Calculated properties

crystal; symmetry; case; functional; remark; result
C₂₀H₁₀I₈O₄; P-1, No. 2; -; SevenNet-l3i5+D3(BJ) (machine-learned potential); -; ΔEf -0.1 eV per atom
LaSb₂O₄Cl; P4/mmm, No. 123; -; SevenNet-l3i5 (machine-learned potential); -; volume 17 Å3/atom
VNO₂F₆; Cmmm, No. 65; -; rev-vdW-DF2; -; volume 12 Å3/atom
HfNbTaTiC₄; P-1, No. 2; -; DFT-PBEsol; -; mean density of states in a window of roughly ±0.4 eV centred on EF 0.290 states/eV per atom
Ru₄Cu₅Al₃; P3m1, No. 156; -; hybrid DFT (HSE06); -; volume 13 Å3/atom
Ge₃Si; P2₁/m, No. 11; under biaxial strain of -1% in the (001) plane; GFN1-xTB (tight binding); without LO-TO splitting; highest optical phonon frequency at Γ 435 cm-1
HfWCSi; R3m; -; DFT (r2SCAN); doubtful: the average over energy may be far from the value at the Fermi level itself, and can even change the other way; mean density of states in a window of roughly ±0.2 eV centred on EF 0.249 states/eV per atom
NbNiSi₃; Cmmm, No. 65; +0.8% strain applied along the [001] axis; DFT-PBEsol; -; "mean density of states in a window of roughly ±0.2 eV centred on EF 0.494 states/eV per atom; strain energy 0.537 meV atom⁻¹; tension-positive uniaxial stress 1.538 GPa"
Ti₂ZrSiGe₅; C2, No. 5; -; PET-OMAD-S (machine-learned potential); -; "isotropic shear modulus μ (Hill approximation) 76.15 GPa; Young's modulus E in the Hill approximation 187.8 GPa; Poisson's ratio (Voigt–Reuss–Hill average) 0.233; speed of sound (longitudinal, polycrystalline) 5.730 km s⁻¹; polycrystalline transverse sound velocity 3.379 km s⁻¹; Debye temperature derived from elastic moduli 442.4 K"
Sc₄PdAu₂Ga; R-3m, No. 166; -; DFT-PBEsol; without LO-TO splitting; highest optical phonon frequency at Γ 227 cm-1
PbCd₆S₇; R3m, No. 160; -; DFT-PBEsol; -; ΔEf -0.6 eV per atom
FeRh₂Ga; P4/mmm, No. 123; -; PET-OMat-S (machine-learned potential); -; ΔEf -0.4 eV per atom
PtGe₆S₂Se₅; C2/m, No. 12; -; hybrid DFT (HSE06); -; calculated minimum direct band gap 0.383 eV
Cs₂AlGaS₄; C2, No. 5; -; TASK; doubtful; directional harmonic mean hole mass ⟨1/mh*⟩⁻¹ 3.041 m_0
SbNO; Cc, No. 9; -; hybrid DFT (HSE06); -; B0 20 GPa
Li2BrI; P4/mmm; -; DFT-PBEsol; -; ΔEf -1.5 eV per atom